DFT-r2SCAN gives a free-standing 2.96 nm thick (110) film of Al (Fm-3m) (21 atomic layers, 300 K, current along [001]) (remark: not checked against measurements) a width-normalized ballistic conductance of 46.5 G₀/nm, a ballistic conductance per unit cross-sectional area of 1.22 ×10¹⁵ S/m², a ballistic conductance per area normalized to the bulk value of 0.824 and a (σ/τ)/(σ/τ)_bulk at equal constant τ of 0.689. optB88-vdW//rev-vdW-DF2 gives VCl$_3$ (R$\bar{3}$) (remark: has imaginary modes; open d shells are described poorly without a U; only collinear orders in a small cell were searched) a net magnetic moment per f.u. of 2 μ_B and a largest atomic magnetic moment of 1.86 μ_B. ωB97M-V//r2SCAN+rVV10 gives N$_2$O on Si$_{0.5}$Ge$_{0.5}$(100) where every dimer has OH on its Si atom and H on its Ge atom, these alternating sides along the row (coverage 0.82 per nm², reacted: split into N2 (unbound) and O (on Si), 1 N-O bond opened) (remark: not checked against measurements; one random arrangement of the alloy; other products may be lower) an adsorption energy with surface reaction, referenced to the gas-phase molecule (exothermic negative) of -5.21 eV. transition-state theory on HSE06-D3(BJ)//r2SCAN+rVV10 (no better than guessing on published processes) gives the initial uptake of methylsilane with no inhibitor on bare Si0.5Ge0.5(100), with buckled dimers (p(2×2)) versus amorphous SiO2 with 4.1 OH per nm² (partial pressure of the precursor: 10 Pa) (remark: r2SCAN+rVV10 missed its lab check on sticking probabilities; first steps on ideal surfaces, not a film's selectivity; one patch of a glass that a learned potential made; the slab has a lower form; this approach missed its lab check on selectivity) a log10 of the uptake rate on bare SiGe over that on SiO2 (400 °C) of 9.8. r2SCAN with HSE06 band edges gives the point defect $\mathrm{C_{Al}}$ in zinc-blende AlP (μ$_i$ = μ$_i$(pure element) for every species) (remark: not checked against measurements) a formation energy for E$_F$ in the middle of the band gap of 5.05 eV and a thermodynamically stable charge state at E$_F$ = E$_{VBM}$ + E$_g$/2 of 1 e. rev-vdW-DF2 gives CH$_3$CH(CH$_3$)O on the (111) surface of rhodium a net charge of the adsorbed species by Bader analysis of -0.39 e, a ΔWF on adsorption, 1.01 nm² per adsorbate of -0.79 eV and a highest-frequency harmonic mode of the adsorbate of 3016 cm⁻¹. r2SCAN-D4//ωB97X-D3(BJ) gives the HOCH + O channel of gas-phase HCOOH dissociation (parent molecule: formic acid) (remark: not checked against measurements) a bond dissociation energy at 0 K of 7.77 eV. rev-vdW-DF2 gives the band of the umbrella of CH3 bonded to Si (mixed with the rock of CH3 bonded to N; 2 modes per cell) at the reacting site before the step O-H* + O-SiMe2(NMe2)* → (O)2SiMe2* + HNMe2 (earlier: SiMe2(NMe2)2 binds at O-H and loses NMe2 as HNMe2) on amorphous SiO2 with 4.1 OH per nm² (1.5 nm² cell) (remark: such values missed their lab check in r2SCAN+rVV10; one small patch, and a learned potential made the glass) a mean harmonic wavenumber weighted by IR intensity of 1249 cm⁻¹. DFT-HSE06 predicts that a nearest-neighbor $\mathrm{V_{O}}$–$\mathrm{C_{O}}$ pair in HfZrO$_4$ (Pc) (polar orthorhombic phase, Hf and Zr in alternate (001) planes, charge -1, spin 1/2, on the O site with 1 Hf and 2 Zr at a mean 2.11 Å and the O site with 2 Hf and 2 Zr at a mean 2.19 Å, about C1 symmetry, nucleus: Zr with 6 O at 2.11 to 2.23 Å, with the most spin) (remark: this charge is never the stable one) has a f-orbital spin population in the atom's PAW sphere of 0.001 electrons. DFT-r2SCAN gives vacant O site near the boundary between non-crystalline Al$_2$O$_3$ and non-crystalline InGa$_3$Zn$_2$O$_8$ (1.7 Å into the amorphous InGa3Zn2O8 from interface 2, total charge 0, reaction: the O vacancy + H2 → 2 H on its cations) (remark: one path at one site in one model; more than one step, with one saddle converged; not checked against measurements) a transition-state energy, E$_{TS}$, with the bare neutral site and H$_2$ in the gas phase as the energy zero of 1.56 eV. ωB97M-V//ωB97X-D3(BJ) predicts that the gas-phase dissociation TaF4(NHtBu)⁺ → TaF3(NHtBu)⁺ + F (remark: not checked against measurements; the ion is at best metastable) has an E$_{diss}$ at 0 K of 3.31 eV. RPBE gives the Ni adatom on Ni-terminated δ-Ni2Si(100) (most stable bulk-truncated termination) (remark: not checked against measurements) an E$_f$,eff (300 °C, stoichiometric bulk reference) of 0.32 eV.